Simulation summary

We ran r2SCAN on HSE06 geometries on the Cd_Ga-S_N associate in wurtzite GaN (charge +1, spin 1/2, about C1 symmetry, nucleus: Ga with 4 N at 1.93 to 1.95 Å, 1.95 Å from the atom with the most spin, the higher in isotropic coupling's size of 2 such) and found that its ⁶⁹Ga nuclear quadrupole coupling eQV_zz/h is 7.23 MHz and its Voronoi atomic spin population ρ is -0.004 electrons.

We ran HSE06 on Fe on Ga's site next to Hf on Ga's site in beta-Ga2O3 (C2/m) (charge +1, spin 5/2, on the Ga site with 6 O at a mean 2.00 Å and the Ga site with 6 O at a mean 2.00 Å, about C1 symmetry, nucleus: Ga with 4 O at 1.83 to 1.86 Å, 3.29 Å from the atom with the most spin) and found that its ⁶⁹Ga nuclear quadrupole coupling eQV_zz/h is 13.6 MHz, its EFG asymmetry (Vxx − Vyy)/Vzz is 0.62, its Voronoi atomic spin population ρ is 0.006 electrons, its l = 0 projected spin population in the atom's PAW sphere is 0.002 electrons, its Np↑ − Np↓ in the atom's PAW sphere is 0.003 electrons and its d-orbital spin population in the atom's PAW sphere is 0.003 electrons.